First-principles data

r2SCAN run on ZrNb3Ir6 [#11] finished: states at the Fermi level = 0.56 per eV per atom
r2SCAN run on Zr4Pd2In5 [#10] finished: states at the Fermi level = 0.47 per eV per atom